When orthorhombic MnCoSi in Pnma is calculated with DFT (r2SCAN), the magnetic moment is 1.32 Bohr magnetons per atom.

When the Cs<sub>2</sub>KFeF<sub>6</sub> double perovskite (100) surface (F-terminated, with 2 Cs beneath, from the bulk band edges) is calculated with r²SCAN+U, the ionisation energy is 6.33 eV.